{"formula": "gas-phase formation of BH3 and CH4 from BH2CH3 and H2 by protonolysis", "xc": "ωB97X-D3(BJ)", "entropy of activation at 298 K with respect to the free reactants (singlet channel, 1 bar standard state) [J/(mol K)]": -126.8, "ΔZPVE from the separated reactants to the singlet TS [kJ mol⁻¹]": 23.9}
{"formula": "tetragonal ordered Ga0.5Al0.5Sb", "sg": "P-4m2", "case": "interstitial Co atom (Co_i), atomically ordered alloy", "xc": "HSE06 hybrid DFT", "remark": "a lower state may be missing; a further charge may be stable; this method missed its lab check", "highest thermodynamically stable charge state [e]": 1, "lowest thermodynamically stable charge state [e]": 0.00}
{"formula": "gas-phase abstraction reaction of Br atoms with GeH4 to give GeH3 and HBr", "xc": "CCSD(T)//ωB97X-D3(BJ)", "enthalpy of reaction at 298 K [kJ mol⁻¹]": -5.0}
{"formula": "monoclinic hafnium(IV) oxide", "sg": "P21/c", "case": "La-Zr pair (La_Hf–Zr_Hf), charge +2, spin 3/2, about C1 symmetry, nucleus: Hf with 7 O at 2.00 to 2.30 Å, 7.45 Å from the atom with the most spin", "xc": "HSE06 hybrid DFT", "remark": "the isotropic part lacks core polarization", "¹⁷⁷Hf isotropic hyperfine parameter a_iso [MHz]": -7.94, "¹⁷⁷Hf anisotropic hyperfine parameter b (A∥ = a + 2b) [MHz]": 0.41}
{"formula": "a free-standing (011) film of 6 cation layers cut from polar orthorhombic (Pca21) ZrO2", "case": "polar axis c, with 1 × (F⁻ added on the positive face and O replaced by F on the negative face) per 38 Å² cell", "xc": "HSE06 on r2SCAN+rVV10 geometries", "remark": "not checked against measurements; the bare film is only metastable", "E(modified film + released H2O) − E(bare film + consumed HF), per pair of charges added to the faces [eV]": -3.906, "IE shift vs. bare film (from bulk Ev, avg. of both faces) [eV]": 1.10}
{"formula": "isolated Co atom dissolved in a-SiOₓ of composition x = 1.75", "case": "EF halfway between the valence and conduction band edges", "xc": "DD-PBE0 on r2SCAN geometries", "remark": "not checked against measurements; the glass is a bond-switching model", "energetically favoured charge state [e]": 1}
{"formula": "wurtzite gallium mononitride", "case": "P-N pair (P_N–N_i), charge -1, C1 symmetry, local vibrational mode: the 2nd highest of 3 found about its light atoms, in a phonon gap", "xc": "r2SCAN meta-GGA", "remark": "its lab check passed, but had no case like this", "wave number within the harmonic approximation [cm^-1]": 399, "harmonic frequency ω with nitrogen-15 substituted for the defect's nitrogen-14 atom [cm^-1]": 392}
{"formula": "rock-salt MgO co-substituted with 1 B at Mg sites and 1 N at O sites in 16 formula units", "case": "energetically preferred among the configurations studied, no residual stress, space group No. 8 (Cm), a ≤ b ≤ c (pseudocubic), monodomain at 0 K with strain held fixed", "xc": "DFT-LDA", "remark": "the same calculation in r2SCAN+rVV10 missed its lab check; r2SCAN+rVV10 misses the rise in permittivity seen in real (Be,Mg)O films", "smallest principal static dielectric constant εs,min": 9.40, "median eigenvalue of the static permittivity tensor εs": 9.81, "largest eigenvalue of the static dielectric tensor": 10.2}
{"formula": "α-cristobalite SiO2(101) with 4.9 single silanols per nm²", "case": "band of the Si-O stretch of O bonded to Si and Sn (mixed with the Sn-O stretch of O bonded to Si and Sn; one mode per cell) at the reacting site after the step Sn-O-H* + HfCl4 → Sn-O-HfCl3* + HCl (earlier: SnCl4 binds at O-H and loses Cl as HCl, then H2O replaces the grafted group's Cl with OH, releasing HCl (three times)), 1.6 nm² cell", "xc": "rev-vdW-DF2", "remark": "such values missed their lab check in r2SCAN+rVV10; the product may have lower forms", "wave number (harmonic) [cm^-1]": 983}
{"formula": "diamond cubic elemental silicon", "sg": "Fd-3m", "case": "Bi-Sb pair (Bi_Si–Sb_Si), μ_tot(q = +1) = 1 μB, μ_tot(q = 0) = 0 μB", "xc": "r2SCAN meta-GGA", "remark": "it has rearranged away from the named sites; the pair isn't bound at some charges; one vibration describes it poorly; from an extrapolated curve; such barriers missed their lab check, and real ones can be far lower", "electron capture barrier Eb (classical, CCD, initial charge state q = +1) [eV]": 0.00, "classical barrier for hole capture at charge state 0 (configuration-coordinate diagram) [eV]": 0.13}
{"formula": "clean AlN(000-1)-(2×2) with Al adatoms", "case": "reaction GaCl3(g) → GaCl2* + Cl* (dissociative adsorption; GaCl2 goes to the N rest atom and Cl to the Al adatom) at an adatom and the nearest rest atom (bare Al and bare N), periodic surface cell, 1.00 nm²", "xc": "r2SCAN+rVV10", "zero-point vibrational energy (ZPVE) correction to the barrier height, measured from the adsorbed state [eV]": -0.04, "ZPE(TS) − ZPE(separated reactants) [eV]": -0.01, "zero-point vibrational contribution to ΔE_ads in the pre-reaction state [eV]": 0.03}
{"formula": "the aqueous cleavage of the Al-O bond of Al(OH)2(H2O)-OSi(OH)3 (a cluster model of a silicate of Al) by H3PO4", "case": "3 further explicit waters, etchant at 1 mol/L, an alternative to the lowest path found, a path on which the metal first binds the new group", "xc": "PBE0-D3(BJ)/SMD//B3LYP-D4", "remark": "this method missed its lab check; the metal has fewer neighbors than in many solids, so may react far more easily than its film; the metal may hold too few waters; ωB97M-V's barriers on metals are below measured ones; forms with a further bridge, which can be much lower, were left out", "activation free energy at 25 °C (largest rise from the reactants or any earlier minimum) [kJ mol⁻¹]": 35.5}